{"compound": "Ti2C", "space_group": "I41/amd", "system": "Gd substituting for Ti, 1 in 16", "method": "PBEsol", "density of states within about 0.4 eV of the Fermi energy [states/eV per atom]": 0.587, "spin polarization near the Fermi level [%]": -1.15, "net μ_spin per cell [μ_B]": 7.109, "maximum site-projected spin moment [μ_B]": 6.820}
{"compound": "Zr10Si7", "space_group": "P-31m, no. 162", "system": "Sn atom occupying a Si lattice site (Sn_{Si}) (6-fold site), 1 of 21 replaced", "method": "PBEsol", "density of states within about 0.4 eV of the Fermi energy [states/eV per atom]": 0.618}
{"compound": "NpCo2", "space_group": "Fd-3m", "system": "Ni substituting for Co, 1 in 16", "method": "LDA", "density of states within about 0.4 eV of the Fermi energy [states/eV per atom]": 2.132, "spin polarization near the Fermi level [%]": 42.70, "net μ_spin per cell [μ_B]": 16.04, "maximum site-projected spin moment [μ_B]": 2.176}
{"compound": "Pd5CuIn2", "space_group": "Pbam, no. 55", "system": "Ag atom occupying a Cu lattice site (Ag_{Cu}), 1 of 4 replaced", "method": "r²SCAN+SOC", "density of states within about 0.4 eV of the Fermi energy [states/eV per atom]": 0.359}
{"compound": "Ti3IrPdIn3", "space_group": "P-6, no. 174", "method": "LDA", "density of states within about 0.4 eV of the Fermi energy [states/eV per atom]": 0.786}
{"compound": "In3B3P5As", "space_group": "P3m1, no. 156", "system": "Al atom occupying an In lattice site (Al_{In}) (site 2 of 3), 1 of 9 replaced", "method": "PBEsol", "density of states within about 0.4 eV of the Fermi energy [states/eV per atom]": 0.138}
{"compound": "Ti3AlN2 MAX phase", "system": "neutral Al vacancy (V_{Al}), 48-atom host supercell", "method": "HSE06", "density of states within about 0.4 eV of the Fermi energy [states/eV per atom]": 0.412}
{"compound": "PdNi2Ge2", "space_group": "P1", "method": "LDA", "density of states within about 0.4 eV of the Fermi energy [states/eV per atom]": 0.433}